First-principles data

* O vacancy near the interface of SiO2 on Si3N4 (model 2), 0.6 Å deep in the a-SiO$_2$ layer measured from interface 1, bonded to 2 Si: HISS (remark: one site in one model; one charge is only metastable; the same calculation in HSE06 missed its lab check) thermodynamic charge-state transition energy (-1/-2) measured from the valence band top of amorphous Si$_3$N$_4$ 5.39 eV